Task: estimate the PET-OMat-S (machine-learned potential) result for Ti2WNiSi4 (Pm) (+1.2% biaxial strain in the (001) plane).
Answer: average volume per atom 14.0 A^3/atom

Q: What does LDA give for WHf3O8 (P2/m)?
A: The average volume per atom is 11.8 A^3/atom.

Task: estimate the PET-OMat-S+D3(BJ) (machine-learned potential) result for beta-Sb2Te3 (C2/m).
Answer: enthalpy of formation -0.08 eV per atom
In experiments on Sb2Te3 (R-3m), the formation enthalpy is -56.49 kJ/mol (273 K, metal solution calorimetry).

Task: estimate the PBEsol result for MgAl4GeN6 (Cm).
Answer: crystallographic density D_x 3.669 g/cm^3, mean nearest-neighbor separation 1.877 angstrom, unit-cell parameter a 5.466 angstrom, lattice parameter b 9.472 angstrom, cell parameter along the c axis 5.051 angstrom and lattice parameter β (conventional cell) 90.05 deg